Simulation summary

SevenNet-l3i5 (machine-learned potential) gives NiCoPt6Si8 (space group Cm, #8) (+1% equibiaxial strain in (001)) a volume of 15 Å³/atom.